DFT results

r2SCAN meta-GGA run on YbSiN2 (space group P21/c) finished: compression modulus = 129 GPa
r2SCAN meta-GGA run on Hf2TiO6 (space group Pbcn) finished: magnetic moment = 0.0 μB per atom
r2SCAN meta-GGA run on Ni9Ge (space group P-1) finished: maximum on-site magnetic moment = 0.67 μB, μ_0M_s = 0.55 T, magnitude of the spin polarization at the Fermi level = 67 %, ferromagnetic stabilization energy relative to the lowest competing magnetic order = 30 meV per magnetic atom
r2SCAN meta-GGA run on HfFe(010) (space group Cmcm) finished: surface energy σ = 1.7 J m⁻²
r2SCAN meta-GGA run on W2Fe6C (space group Pmmm) finished: mass density = 10.96 g cm⁻³, energy relative to competing phases = 112 meV/atom, atomization energy per atom = 5.65 eV per atom, total DOS at the Fermi energy = 0.50 per eV per atom
HSE06 hybrid DFT run on Li2C2O4·10H2O (space group P-1) finished: calculated band gap Eg = 5.3 eV
r²SCAN+U+rVV10 run on Cu3FeRh4O9 (space group P-6m2) finished: mass density = 6.83 g cm⁻³, energy relative to competing phases = 29 meV/atom
r2SCAN meta-GGA run on Ti2MoN4 (space group P63/m) finished: mass density = 5.65 g cm⁻³, atomization energy per atom = 6.16 eV per atom